Compound; Symmetry; Method; Remark; net magnetic moment μ [Bohr magnetons per atom]
monoclinic Ac4OsBr4; C2/c; r²SCAN; -; 0.00
rhombohedral RbTlCl2; R-3m; r²SCAN+rVV10; -; 0.00
cubic Sc3Ga5O12; Ia-3d; r²SCAN; -; 0.00
Pd5HgP; P4/mmm; r²SCAN; -; 0.00
monoclinic SrVO2(PO4); C2; r²SCAN; -; 0.00
orthorhombic germanium dichloride (GeCl2); Pnma; r²SCAN+rVV10; -; 0.00
trigonal MgThN2; P3m1; r²SCAN; -; 0.00
rhombohedral GeF3; R-3; r²SCAN; -; 0.00
tetragonal Nb3Se2; I4/mmm; optB86b-vdW; -; 0.00
τ-zirconium hydrogen phosphate; -; r²SCAN; -; 0.00
rhombohedral RbSbTe2; R-3m; r²SCAN+rVV10; -; 0.00
monoclinic CoAlV2O8; Pm; GGA-PBE; -; 0.00
CsTaO3; Fd-3m; r²SCAN; -; 0.00
demicheleite-(Cl) (BiSCl); Pnma; HSE06+D3; -; 0.00
orthorhombic LaYCd4; Pmmm; r²SCAN; the magnetic order is undecided; 0.04
RbAgHfTe3; Cmcm; r²SCAN+rVV10; -; 0.00